RPBE on rescaled r²SCAN geometries run on elemental ruthenium (Ru) in P6_3/mmc, F-S pair, with F off-centre on a vacant Ru site and S on the Ru site,, 96-site cell, d_pair = 2.53 Å, site-to-site distance 2.71 Å, no host neighbors in common, CN(F–Ru) = 3 (remark: the same calculation in r2SCAN missed its lab check on indium's pairs in Cu and Ag; may include binding to the vacancy beside F; the interaction reaches far, so further shells and periodic images may matter) finished: Eb (positive if bound) = 1.212 eV